Q: What does r²SCAN give for an excess Rh atom in non-crystalline GeSe (charge 0, mean over cells' lowest sites) (remark: this method missed its lab check; a learned potential made the glass)?
A: The d$_{NN}$ of Rh is 2.37 Å.

Q: What does r²SCAN give for an excess Rh atom in non-crystalline TiO$_2$ (charge +1, mean over cells' lowest sites) (remark: this method missed its lab check; a learned potential made the glass)?
A: The d$_{NN}$ of Rh is 1.97 Å.

Task: estimate the RPBE result for substitutional Rh (Ni site) at the 1/2⟨110⟩ dislocation of edge character in Ni (nickel) (space group Fm$\bar{3}$m) (Burgers vector 1/2⟨110⟩, line along ⟨112⟩, glide plane (111), one defect per 8.7 Å of line).
Answer: shortest bond length of Rh at the dislocation core 2.48 Å, Loewdin partial charge of the rhodium atom at the dislocation core -0.13 e, Hirshfeld-projected atomic moment of rhodium at the dislocation core 0.66 Bohr magnetons, core-centre distance of the minimum-energy site 2.9 Å and percentage excess in Voronoi volume at its preferred site in the pristine core 6.3 %

Task: estimate the r²SCAN result for an extra Rh atom in amorphous In2O3 (charge -1, mean over cells' lowest sites) (remark: this method missed its lab check; a learned potential made the glass).
Answer: d$_{NN}$ of Rh 2.05 Å

Task: estimate the r²SCAN result for an extra Rh atom in amorphous La2O3 (charge +2, mean over cells' lowest sites) (remark: this method missed its lab check; a learned potential made the glass).
Answer: d$_{NN}$ of Rh 1.98 Å